DFT results

| Crystal | Symmetry | Case | measured | Theory | Remark | Surface energy γ [J m⁻²] |
|---|---|---|---|---|---|---|
| GaAl3As4(11-20) surface | #160 | film 10.0 angstroms in thickness | - | LDA | - | 0.88 |
| Zn2CdS3(100) surface | #36 | film 11.9 angstroms in thickness | - | SevenNet-l3i5 (machine-learned potential) | - | 0.35 |
| YNbO4(001) surface | #13 | film 13.1 angstroms in thickness | - | PBE | doubtful: it includes the strain energy of another functional's geometry | 0.86 |
| ZrTiSi2(100) surface | #31 | film 5.6 angstroms in thickness | - | LDA | - | 2.20 |
| Hf2TiC2O(110) surface | #139 | film 4.5 angstroms in thickness | - | PBEsol | - | 1.72 |
| CrB-type VB(001) surface | #63 | film 8.9 angstroms in thickness | - | SevenNet-0 (machine-learned potential) | - | 3.29 |
| delta-Pd2Al3(0001) surface | #164 | film 10.4 angstroms in thickness | - | LDA | doubtful: it includes the strain energy of another functional's geometry | 1.61 |
| Pb3Sn2S2Se3 | R-3m | (11-20) surface, 4.3 Å film | - | PBE | - | 0.14 |
| MgPb3(11-20) surface | #187 | film 7.0 angstroms in thickness | - | PET-OMAD-S (machine-learned potential) | - | 0.39 |
| W3Mo2(110) surface | #139 | film 8.9 angstroms in thickness | - | EAM (force field) | - | 2.41 |
| PdAg3(11-20) surface | #187 | film 7.0 angstroms in thickness | - | EAM (force field) | - | 1.21 |
| SnO2 | P3121 | (10-10) surface, 7.6 Å film | - | PBEsol | - | 0.71 |
| Al3P2As(100) surface | #31 | film 7.9 angstroms in thickness | - | r2SCAN+D3(BJ) | doubtful: it includes the strain energy of another functional's geometry | 1.09 |
| zinc-blende GaP | F-43m | (110) surface, 9.7 Å film | surface energy 1.5 J/m² (single crystal, (110) face, indentation bend fracture) | PBE+D3 | doubtful: it includes the strain energy of another functional's geometry | 0.99 |
| NiFe(001) surface | #66 | film 6.2 angstroms in thickness | - | EAM (force field) | - | 1.84 |
| anhydrite-type NaO4Cl(001) surface | - | film 10.7 angstroms in thickness | - | PBEsol | - | 0.11 |
| TaNbC2 | P-6m2 | (11-20) surface, 7.8 Å film | - | PBE | - | 3.37 |
| HgZnSSe(11-20) surface | #156 | film 4.0 angstroms in thickness | - | PBEsol | - | 0.17 |
| TiN(001) surface | - | film 6.3 angstroms in thickness | - | LDA (VWN) | doubtful: it includes the strain energy of another functional's geometry | 1.70 |
| SnSe2(110) surface | #122 | film 10.2 angstroms in thickness | - | PBE+D3 | doubtful: it includes the strain energy of another functional's geometry | 0.60 |
| LiLa2TaO6 | P21/c | (010) surface, 8.6 Å film | - | SevenNet-l3i5 (machine-learned potential) | - | 0.91 |
| TiTaC2(11-20) surface | #166 | film 6.2 angstroms in thickness | - | PBE | doubtful: it includes the strain energy of another functional's geometry | 3.71 |
| β-Ga2O3(100) surface | #12 | film 17.9 angstroms in thickness | - | PW91 | doubtful: it includes the strain energy of another functional's geometry | 0.45 |
| CO2(0001) surface | #152 | film 4.6 angstroms in thickness | - | PBE | - | -1.10 |
| BaPtSi3(100) surface | #107 | film 4.4 angstroms in thickness | - | r2SCAN | - | 0.84 |
| Cu3Sn(0001) surface | #194 | film 6.5 angstroms in thickness | - | PBEsol+D3 | doubtful: it includes the strain energy of another functional's geometry | 1.72 |
| Nb4CN2(100) surface | #119 | film 8.8 angstroms in thickness | - | PBEsol | - | 1.89 |
| α-YC2(100) surface | - | film 3.6 angstroms in thickness | - | r2SCAN | - | 1.15 |
| hcp Re(11-20) surface | - | film 6.9 angstroms in thickness | - | r2SCAN | doubtful: it includes the strain energy of another functional's geometry | 3.37 |
| MgO(001) surface | - | film 16.8 angstroms in thickness | surface energy 1.2 J/m² (rock-salt, (001) face) | rigid-ion Morse (force field) | - | 1.11 |
| Li3Cl2I(110) surface | #139 | film 13.7 angstroms in thickness | - | PBEsol | - | 0.04 |
| ZnP2O6 | C2/c | (001) surface, 7.1 Å film | - | PBE | - | 0.96 |